At the LC-ωPBE-D3(BJ)/SMD//B3LYP-D4 level, aqueous Ge-Si scission with F⁻ as the etching species (Ge(SiH3)(OH)2-SiH3 cluster for SiGe) (plus 3 explicit H2O, etchant conc. 1 M, proceeding associatively) (remark: this method missed its lab check) shows a free energy of the product complex with respect to the isolated reactants at 25 °C of 16.5 kJ/mol.
At the RPBE on r2SCAN+rVV10 geometries level, an Pb adatom on free-standing bicrystalline graphene with a pentagon-heptagon tilt boundary, θ = 21.8° (remark: not checked against measurements; assumes that the spin changes freely) shows a barrier to cross the sheet from its landing position of 9.14 eV.
At the r²SCAN level, orthorhombic nickel monosilicide in #62 (structure type MnP, b < a < c, biaxial tension with εxx = εyy and σzz = 0, z ⊥ (001)) (remark: not checked against measurements; not well converged with the k-mesh, so an early peak may not be real) shows a theoretical strength σth under biaxial loading (first maximum of true stress vs. strain) of 16.2 GPa, a biaxial ε_eng at σ_peak of 11.7 % and a ratio of theoretical strength to biaxial modulus (σth/M) of 0.048.
According to rev-vdW-DF2, the surface reaction CH3C(O)CC(CH3)O* + O* ⟶ CH3C(O)CC(CH2)O* + OH* on the Mo(110) slab (remark: this method missed its lab check) has a reaction barrier referenced to the separately adsorbed reactants of 1.37 eV.
According to RPBE ΔSCF on r2SCAN+rVV10 geometries, an N atom (bonded to 2 C and Ta; N-C 1.40 to 1.46 Å, N-Ta 2.07 Å; one of 3 alike) of intact adsorbed Ta(NMe2)5 on Ir(111)-(2×2) with 0.25 ML of O in fcc sites (surface coverage 0.98 nm⁻²) (remark: not checked against measurements; at best metastable, as a reacted form is lower) has a core-level N 1s binding-energy shift (relative to N bonded to 2 C and Ta in gaseous Ta(NMe2)5, 1.44, 1.45 and 2.03 Å from its heavy neighbours, after adding the adsorbate-free surface's work function) of 0.54 eV.
According to LAK on r2SCAN geometries, an O atom (bonded to 1 Ga and 2 Zn; 3.49 Å from the defect) at an O vacancy (charge 0; the missing O was bonded to 1 Ga and 2 Zn; nearest metals Ga at 1.4 Å, Zn at 1.8 Å, Ga at 2.9 Å, Zn at 3.1 Å and Ga at 3.8 Å) in InGaZnO4 in a low-density amorphous state at 5.53 g/cm³ (remark: such values missed their lab check; a learned potential made the glass) has a C_Q(¹⁷O) of -5.06 MHz.
At the r²SCAN level, an O atom (bonded to 3 Ga; 2.13 Å from the defect) at an O vacancy (charge +2; the missing O was bonded to 4 Ga; nearest metals Ga at 1.9 Å, Ga at 2.1 Å, Ga at 2.2 Å, Ga at 2.4 Å and Ga at 3.6 Å) in amorphous Ga-Zn oxide (Ga:Zn = 5:1) (remark: such values missed their lab check; a learned potential made the glass) shows a C_Q(¹⁷O) of 7.42 MHz and a ηQ of 0.20.
According to r²SCAN, Ge (Fd-3m) with P on 1.85% of the Ge sites (8.1×10²⁰ cm⁻³) (periodic array of neutral dopants, at the undoped r2SCAN lattice, no spin-orbit coupling, conduction band edge taken at L) (remark: the same calculation in HSE06 missed its lab check; the band edge that is followed isn't the host's outermost in this method) has a computed Eg(doped) − Eg(undoped), taken between host-like band edges of -0.067 eV.
At the RPBE//rev-vdW-DF2 level, CH3F(ads) on Rh(111) (remark: the same calculation in rev-vdW-DF2 missed its lab check) shows an adsorption energy E_ads (negative = bound) of 0.14 eV and a ΔE_form with CH4, HF and H2 gases as the energy reference of 1.34 eV.
According to harmonic transition-state theory on RPBE//rev-vdW-DF2, the reaction Ti(CH3C(CH2)CH3)CpCl2* → TiCpCl2* + CH3C(CH2)CH3* on Al-terminated Al3Ti(110) (remark: the barrier may be far too high, as the path may not begin at the reactant's lowest pose) has a 200 °C forward rate constant, log10(k/s⁻¹) of 13.0, a 300 °C forward rate constant, log10(k/s⁻¹) of 13.1, a 400 °C forward rate constant, log10(k/s⁻¹) of 13.1 and a log10(k_rev/s⁻¹) at 300 °C, per site at unit coverages of -1.6.
According to r²SCAN, an In atom (with a share of the trapped electrons; neighbours O at 2.15, 2.17 and 2.36 Å; nearest metal Ga at 2.69 Å; 3.96 Å from the defect) at interstitial H (charge -1; as a hydroxyl; nearest metals Zn at 2.5 Å, Ga at 2.5 Å, In at 2.7 Å, Ga at 2.8 Å and Ga at 2.8 Å) in a-InGaZnO (In:Ga:Zn = 2:2:1) (remark: not checked against measurements; a learned potential made the glass; metals trap two of the electrons, and in HSE06 such forms are almost never as stable as charge +1; without the cell's charged background, about 0.2 eV higher per unit of positive charge; with the core hole its sign may differ) has an In 1s XPS binding energy shift (initial-state approximation) referenced to the mean of all In sites in the defect-free film of 0.55 eV and a ΔEB(In 1s, initial state) with respect to the same site in the defect-free cell of -0.16 eV.
According to HSE06 on r2SCAN+rVV10 geometries, Pca2₁ Hf0.5Zr0.5O2 with 6.25% Al on cation sites, compensated by vacancies on 1.56% of O sites ((001) film, -1% epitaxial strain, one Hf15Zr15Al2O63 SQS supercell) (remark: not checked against measurements) has a computed bandgap (counting any defect levels) of 5.23 eV.
At the PBEsol on HSE06 geometries level, Ti_i in 4H-carborundum (4H polytype, charge +1, spin 3/2, about C3v symmetry, nucleus: Ti with 6 C at 2.12 to 2.34 Å and 6 Si at 2.22 to 2.47 Å, part of the defect and with the most spin) (remark: transition-metal guests' couplings missed their lab check; the orbital term is left out, and may be large) shows an axial component of the ⁴⁷Ti hyperfine tensor, (A∥ − a_iso)/2 of -0.01 MHz.
At the r2SCAN + Boltzmann transport with a constant relaxation time level, A15 Nb3Te (crystal structure from r2SCAN) (remark: this method missed its lab check on Hall coefficients for a constant mean free path) shows an ordinary RH (295 K, B → 0) of -3.81 ×10⁻¹⁰ m³/C.
At the PBE0-D3(BJ) level, gaseous SiCl3(dmae) (dmae: 2-dimethylaminoethoxo) shows a permanent electric dipole moment of 3.63 D, a highest occupied molecular orbital (HOMO) energy of -6.72 eV, a computed ΔE_HOMO-LUMO of 6.37 eV, a zero-point vibrational energy of 397.3 kJ/mol, a standard entropy S° at 298 K of 472 J/(mol K) and an ω of the strongest IR band (harmonic) of 592 cm⁻¹.
At the RPBE//rev-vdW-DF2 level, the dissociation of SiHOCH(CH2N(CH3)2)(CH3)* into SiOCH(CH2N(CH3)2)(CH3)* and H* on Ni-terminated δ-Ni2Si(100) (cell axes b < a < c) (remark: no saddle, as the path falls straight to the products) shows a maximum energy along the proposed reaction path, relative to the adsorbed reactant of 0.19 eV.
According to optB88-vdW//rev-vdW-DF2, an orthorhombic Rh2Si(110) slab in #62 (outer planes as cut: Rh/Rh/Si/Si at depths of 0.0/0.4/0.6/0.8 Å, axes: 5.5 × 3.9 × 7.4 Å) (remark: not checked against measurements) has a specific surface energy of 2.20 J/m².
At the scalar-relativistic r2SCAN level, a single gas-phase pair of neutral Zr and Xe atoms (lowest state found, referenced to the free atoms) (remark: not checked against measurements) shows a pair interaction energy at an interatomic distance of 0.35 Å of 8383.2 eV, a pair interaction energy at an interatomic distance of 0.4 Å of 5752.9 eV, a pair interaction energy at an interatomic distance of 0.45 Å of 4129.8 eV, a pair interaction energy at an interatomic distance of 0.5 Å of 3075.1 eV, a pair interaction energy at an interatomic distance of 0.6 Å of 1780.5 eV and a pair interaction energy at an interatomic distance of 0.7 Å of 1044.4 eV.
According to RPBE//rev-vdW-DF2, the dissociation of adsorbed Al(CH3)Cl into adsorbed Al(CH3) and Cl on Cu(111) (remark: this method puts whole depositions too far uphill) has a ΔE of reaction with adsorbates at infinite separation of 0.32 eV.
At the scalar-relativistic r2SCAN level, a single gas-phase pair of neutral H and I atoms (lowest electronic state found, unrestricted calculation) shows a ⟨S**2⟩ at r = 1.2 Å of 0.00 and a ⟨S**2⟩ at r = 1.3 Å of 0.00.
At the r2SCAN+rVV10 level, the reaction N-H* + WF6 → N-WF5* + HF (first ligand exchange) on β-Si3N4(0001) bearing 6.0 NH2 groups and 6.0 NH groups per nm² (1.50 nm² supercell) (remark: other bonds change too) shows a change in activation energy on including ZPE, with the adsorbed state as the initial state of -0.10 eV, a zero-point energy correction to the transition-state energy relative to the separated reactants of -0.02 eV, a change in the pre-reaction adsorption energy on including ZPE of 0.08 eV and a ΔZPE of reaction (separated reactants → separated products) of -0.09 eV.
At the HSE06 at r2SCAN's lattice level, the (Zr_Al + C_Al) complex in alpha-aluminium oxide in #167 (charge +2, C3 symmetry, local vibrational mode: the highest of 2, 2-fold degenerate) (remark: its lab check passed, but had no case like this) shows a harmonic wavenumber ν̃ of 1448 cm⁻¹.
At the one-shot HSE06 on r2SCAN+rVV10 orbitals and geometries level, a free-standing (100) slab of tetragonal (P42/nmc) ZrO2 with 8 cation layers (indices for (a, b, c) = (3.6, 3.6, 5.2) Å, 1 HF(ads) per 37 Å² on each side) (remark: not checked against measurements; sensitive to the arrangement of H; the k-mesh can miss a band edge) shows a two-surface average ionization energy (IE) of 8.35 eV, an E_vac − E_CBM averaged over both faces of 2.58 eV and a computed bandgap (counting any surface states) of 5.77 eV.
According to LDA, Ce-doped tetragonal Hf0.25Zr0.75O2 (P42/nmc) with 6.25% of the cation sites substituted (no applied stress, one SQS realization with cell contents Zr23Hf7Ce2O64) (remark: the same calculation in r2SCAN+rVV10 missed its lab check) has a total energy difference with respect to the polar Pca2_1 polymorph of 8.5 meV per formula unit.